crystal & space group & system & method & remark & result \\
\hline
Fe13Ge3 & Pm-3m & Au substituting for Fe (site 2 of 4), 1 in 26 & DFT-PBEsol & doubtful & total magnetization of the cell 46.99 μ_B \\
SnPtO$_4$ & P2/m, #10 & neutral V$_{Sn}$ defect, 24-atom cell & DFT-PBEsol & doubtful: the moment doesn't fit the electron count, so bands are partly filled on this k-mesh & total magnetization of the cell 2.778 μ_B; maximum local spin moment 0.270 μ_B \\
Sr$_2$CuGaO$_3$S & P4/nmm, #129 & Sn$_{Ga}$ defect, 25% Sn & v2-sregTM & doubtful & total magnetization of the cell 0.288 μ_B; maximum local spin moment 0.074 μ_B \\
trigermanium tetranitride & P31c, #159 & Co$_{Ge}$ defect (site 1 of 2), 1 in 12 & GAM & - & total magnetization of the cell 5 μ_B; maximum local spin moment 2.837 μ_B \\
ScGeSb$_3$Te$_7$ & P3m1, #156 & neutral V$_{Te}$ defect (site 7 of 7), 36-atom cell & r2SCAN+rVV10 & doubtful & total magnetization of the cell 0.222 μ_B; maximum local spin moment 0.045 μ_B \\
caesium nickel bromide & P6$_3$/mmc, #194 & neutral H$_{i}$ defect, 30-atom cell & r2SCAN+rVV10 & - & total magnetization of the cell 11 μ_B; maximum local spin moment 1.552 μ_B \\
Mn2Fe2Co3Ni9 & Pmm2 & Pd substituting for Ni (site 9 of 9), 5.56% Pd & DFT-r2SCAN & doubtful: differences from other cells or methods may come from unequal k-meshes, smearings or other settings & total magnetization of the cell 49.02 μ_B \\
SrAl$_2$P$_2$ & P6$_3$/mmc, #194 & Pb$_{Al}$ defect, 1 in 12 & DFT (LDA) & doubtful & total magnetization of the cell 0.250 μ_B; maximum local spin moment 0.016 μ_B \\